DFT results

Task: estimate the r²SCAN result for alpha-Mg4B2S6O25 (T/K = 600).
Answer: lattice thermal conductivity within one 100 nm grain (c) 1.9 W/(m K)

Q: What does r2SCAN+U give for Fe(SO4)F (C2/c) (at 600 K)?
A: The lattice thermal conductivity within one 100 nm grain (a) is 3.1 W/(m K), the lattice thermal conductivity within one 100 nm grain (b) is 1.3 W/(m K) and the lattice thermal conductivity within one 100 nm grain (c) is 2.8 W/(m K).